Formula & Space group & Method & Formation enthalpy [eV atom⁻¹] \\
\hline
Ca3S4Y & Pmmm & r2SCAN & -2.4 \\
La7O24Sc8Th & P1 & r2SCAN & -3.7 \\
Hf2Po & C2/m & r2SCAN & -0.4 \\
CaBe2As2 & P-3m1 & r2SCAN & -0.8 \\